{"formula": "YLuH₄", "sg": "P4/nmm, No. 129", "case": "superlattice period 2 + 2", "xc": "optB88-vdW", "DOS within ~0.4 eV of EF [states/eV per atom]": 0.208}
{"formula": "Ba2SrLa3Ca6", "sg": "I4mm", "xc": "r²SCAN+rVV10+SOC", "DOS within ~0.4 eV of EF [states/eV per atom]": 1.397}